Computed values

Within ωB97M-V/SMD//B3LYP-D4, the breaking of the Ga-Sb bond in a cluster model of GaSb, GaCl₂(H₂O)-SbH₂, on reaction with HBr in the aqueous phase (3 additional explicit water molecules, 1 M preassociated etchant, incoming ligand binds to the metal first) (remark: this method missed its lab check; the metal has fewer neighbors than in many solids, so may react far more easily than its film; the metal may hold too few waters; ωB97M-V's barriers on metals are below measured ones) is found to have a gas-phase electronic contribution to the activation free energy at 25 °C of 66.6 kJ mol⁻¹, an implicit solvation contribution to the free energy barrier at 25 °C of 16.2 kJ mol⁻¹, a vibrational zero-point term in the activation Gibbs energy at T = 25 °C of -11.9 kJ mol⁻¹, a ΔH‡_thermal (25 °C, excl. ZPE) of -1.4 kJ mol⁻¹ and an entropic contribution (−TΔS‡) to the Gibbs free energy of activation at 25 °C of 3.3 kJ mol⁻¹.
the reaction CH2CHCCH* → CHCHCCH* + H* on Rh(211) was studied in rev-vdW-DF2 (remark: not checked against measurements), where its Δ_rE for separately adsorbed species equals -0.03 eV.